Formula & Symmetry & System & Theory & Remark & Result \\
\hline
AgLaZnIn2 & I4mm, no. 107 & - & HSE06 hybrid DFT & - & electronic density of states near the Fermi level (within about 0.2 eV) 0.427 states/eV per atom \\
ScZr2NbO8 & I-4, no. 82 & - & r2SCAN meta-GGA & - & E_f -3.52 eV/atom \\
Ni3Ga2Al & P-3m1, no. 164 & - & SevenNet-0 (machine-learned potential) & - & average volume per atom 12.2 Å³/atom \\
W4V2CN5 & P3m1, no. 156 & - & PET-OMAD-S (machine-learned potential) & - & min. optical phonon freq. at Γ (imag. as negative) 67.56 cm⁻¹ \\
Cu3GeS4 & I-42m, no. 121 & lattice parameters set to Ag3GeS4 values & DFT (PBEsol) & - & phonon-limited in-plane resistivity ρab at 300 K 62.54 micro-ohm cm; c-axis electron-phonon resistivity at 300 K 69.11 micro-ohm cm; e-ph coupling constant 0.383; 300 K electron mean free path 4.313 nm \\
Y6AlGaC2 & Fm-3m, no. 225 & - & HSE06 hybrid DFT & - & Hill-averaged shear modulus GH 73.25 GPa; Young's modulus (Voigt–Reuss–Hill average) 170.6 GPa; C11 192.0 GPa; C12 31.07 GPa; C44 68.79 GPa; largest normal-mode wavenumber at the simulation cell's Brillouin-zone center 515.0 cm⁻¹ \\
V4GeSiN2 & P-6m2, no. 187 & - & r2SCAN meta-GGA & - & resistivity ρ at 300 K 55.3 micro-ohm cm \\
CuScTe2 & I-42d, no. 122 & - & DFT (PBEsol) & - & mh* (harmonic average over directions) 1.604 mₑ; Hill-averaged shear modulus GH 6.44 GPa; Young's modulus (Voigt–Reuss–Hill average) 18.55 GPa; C11 63.02 GPa; C12 47.66 GPa \\
AgAu5Zn2 & I4/mmm, no. 139 & - & SOGGA & - & E_f -0.13 eV/atom \\
AgCu & R-3m, no. 166 & - & PET-OMAD-S (machine-learned potential) & - & C44 39.34 GPa; ν (Hill average) 0.358; aggregate compressional wave velocity VP 4.317 km/s; aggregate shear-wave velocity VS 2.032 km/s; θD from elastic constants 281.3 K \\
ordered ZnS0.75Te0.25 & P-4m2, no. 115 & - & DFT (PBEsol) & - & average volume per atom 21.2 Å³/atom \\
Ga5AlP2As4 & R3, no. 146 & - & MACE-MPA-0 (machine-learned potential) & - & E_f -0.40 eV/atom \\
YRu2P2 & I4/mmm, no. 139 & - & PET-OMat-S (machine-learned potential) & without LO-TO splitting & ω_max(Γ) 409 cm⁻¹ \\
Rb2AsOF5 & I4mm & +0.5% biaxial strain in the (110) plane & r2SCAN meta-GGA & without LO-TO splitting & ω_max(Γ) 873 cm⁻¹ \\
LaIrIn3 & I4mm, no. 107 & - & HSE06 hybrid DFT & - & B0 78 GPa \\
HZnOF & Pnma, no. 62 & - & PET-OMat-S (machine-learned potential) & without LO-TO splitting & ω_max(Γ) 3533 cm⁻¹ \\
HgZn4Se2Te3 & R3m & -2.4% uniaxial strain along [11-20] & Hartree-Fock & - & strain energy 3.588 meV/atom; σ_uniaxial (tensile > 0) -1.607 GPa \\
VSi & P213, no. 198 & - & DFT-LDA & - & electronic density of states near the Fermi level (within about 0.2 eV) 0.498 states/eV per atom \\
YZnGa & P63mc & - & HSE06 hybrid DFT & - & E_f -0.68 eV/atom \\
Cu3PtNi2 & P3m1, no. 156 & - & r2SCAN meta-GGA & - & ρ 11.54 g/cc; average nearest-neighbor distance 2.493 Å; lattice parameter a 2.600 Å; unit-cell parameter c 12.36 Å; Cu-site bond length averaged over the 12 nearest neighbours 2.582 Å \\
Mg2BN2Cl & C2/c, no. 15 & - & SCAN+rVV10 & - & electron effective mass m* 0.40 mₑ \\
K2RuO2F & P-3m1 & - & DFT (PBEsol) & - & E_f -1.57 eV/atom \\
Mo2Al3 & Fdd2 & - & DFT (PBEsol) & - & B0 167 GPa \\
Hg3SSe2 & C2/c, no. 15 & - & r2SCAN meta-GGA & - & min. optical phonon freq. at Γ (imag. as negative) 20.08 cm⁻¹ \\
Co4Ni & I4/m, no. 87 & - & r²SCAN+rVV10 & doubtful: it includes the strain energy of another functional's geometry & E_f -0.01 eV/atom \\
In7N2P4As & R3m, no. 160 & - & r2SCAN meta-GGA & - & average volume per atom 23.0 Å³/atom \\
Pb3GeSn2 & P3m1, no. 156 & - & PET-OMAD-S (machine-learned potential) & - & E_f 0.19 eV/atom \\
CdGa2Se2Te2 & C2, no. 5 & - & r²SCANh & - & computed min. direct gap 2.066 eV \\
CsVTe2 & C2/c & - & r2SCAN meta-GGA & - & average volume per atom 41.5 Å³/atom \\
LiSePS & Pm & - & DFT (PBEsol) & - & E_f -0.62 eV/atom \\
LuSc2Ga2N5 & R-3m, no. 166 & - & DFT (PBEsol) & - & average volume per atom 10.9 Å³/atom \\
AgAuZnSiSe4 & I-4, no. 82 & - & r2SCAN meta-GGA & - & E_f -0.36 eV/atom \\